Calculated properties

## ordered In₀.₂₅Ga₀.₂₅Al₀.₅N [C2/m]
r2SCAN+rVV10 results
average electron effective mass: 0.35 m0

## C₅FeS₅ [C2/c]
r2SCAN meta-GGA results
average electron effective mass: 3.14 m0

## silver chromium thiophosphate [P2/c], ε_[001] = +2.4%, uniaxial
r2SCAN+rVV10 results
remark: not the ground state; doubtful
average electron effective mass: 1.53 m0

## Pb₃In₄O₉ [R32]
DFT (PBEsol) results
average electron effective mass: 0.63 m0

## Ca2HfS4 [Pbam], on the lattice of Sr2HfS4
GLLB-SC results
average electron effective mass: 0.68 m0

## 4H-germanium carbide, ε_[0001] = -3%, uniaxial
HSE06 hybrid DFT results
average electron effective mass: 0.33 m0

## Cs4CdZnGe2 [C2/m], +3% biaxial strain in the (001) plane
DFT (PBEsol) results
remark: doubtful: the gap is so narrow that the bands may be inverted
average electron effective mass: 0.40 m0

## Ba₂CdO₃ [I4/mmm]
HSE06 hybrid DFT results
average electron effective mass: 0.39 m0

## NaAuO2 [Cmcm], +3% uniaxial strain along [010]
AM05 results
average electron effective mass: 0.76 m0

## wurtzite MgTe [P63mc], -4.5% uniaxial strain along [11-20]
HSE06 hybrid DFT results
average electron effective mass: 0.18 m0

## C8H8Cl4 [P21/c]
rVV10 results
remark: doubtful
average electron effective mass: 1.57 m0

## carbon dioxide [Pnma]
rVV10 results
average electron effective mass: 0.75 m0

## InGaS₃ [Cmc2₁], under biaxial strain of +1.2% in the (010) plane
rev-vdW-DF2 results
average electron effective mass: 0.17 m0

## UO₂H₂ [R3̄m]
DFT-LDA results
average electron effective mass: 2.45 m0

## C₂₀H₁₀N₄O₂ [P1̄], at 2 GPa
rVV10 results
average electron effective mass: 1.48 m0

## Cu₂CdSiS₃Te [Cm]
r2SCAN meta-GGA results
average electron effective mass: 0.20 m0